Computed values

Within rev-vdW-DF2, Co(CO)3(NO) adsorbed on Al/Co-terminated CoAl(110) precovered with 3.3 C2H5 per nm² (0.91 nm² cell) is found to have a minimum adsorbate–surface O–Co distance of 2.17 Å, a max. Co-C bond length (adsorbate) of 2.09 Å, a max. C-O bond length (adsorbate) of 1.19 Å, an internal Co-N bond length of the adsorbate of 1.88 Å and an internal N-O bond length of the adsorbate of 1.52 Å.